Computed values

## hexafluoroacetylacetone (enol) adsorbed on α-cristobalite SiO2(101) with 4.9 Si-CH3 per nm², coverage 0.61 per nm², intact
HSE06-D3//r²SCAN+rVV10 results
remark: not checked against measurements
energy of adsorption, negative when adsorption is favorable: -0.38 eV